First-principles data

| formula | symmetry | method | sizes of spin moments (with spin-orbit coupling, Pu) [μB] | net spin moment (with spin-orbit coupling) [μB per formula unit] |
|---|---|---|---|---|
| PuInTl2Cl8 | No. 10 | r²SCAN+rVV10 | 4.53 | 4.85 |